Calculated properties

* reaction Ir(EtCp)(cod)* → Ir(cyclo[C(CH2CH2)CHCHCHCH])(cod)* + H* on Ir(100), cod: 1,5-cyclooctadiene: harmonic transition-state theory on optB88-vdW//rev-vdW-DF2 (remark: the same calculation in rev-vdW-DF2 missed its lab check on barriers) log10 k_f(200 °C) in s⁻¹ 6.9, log10 k_f(300 °C) in s⁻¹ 7.9, log10 k_f(400 °C) in s⁻¹ 8.7, log10 of the probability of reaction per surface impingement from the gas at 300 °C 0.0
* the reaction CH3CH2OH* + F* → CH3CH2O* + HF* on Rh(111) precovered with 9.9 F per nm², 1.01 nm² cell: harmonic transition-state theory on RPBE//rev-vdW-DF2 log₁₀(k_1/s⁻¹), forward step, per site with θ = 1 for each adsorbed reactant, T = 200 °C 6.0, log₁₀(k_1/s⁻¹), forward step, per site with θ = 1 for each adsorbed reactant, T = 300 °C 7.2, log₁₀(k_1/s⁻¹), forward step, per site with θ = 1 for each adsorbed reactant, T = 400 °C 8.0